Within HSE06+D3, sulfur in C2/c (at p = 1.5 GPa) is found to have a calculated smallest direct gap of 2.831 eV.
2H-germanium was studied in HSE06, where its calculated smallest direct gap equals 0.314 eV.
Te<sub>2</sub>Se in R3m (at p = 1.5 GPa) was studied in M06-SX, where its calculated smallest direct gap equals 1.066 eV.
Within B3PW91, sodium lanthanum indium chloride (NaLaIn2Cl6) in R3 is found to have a calculated smallest direct gap of 5.162 eV.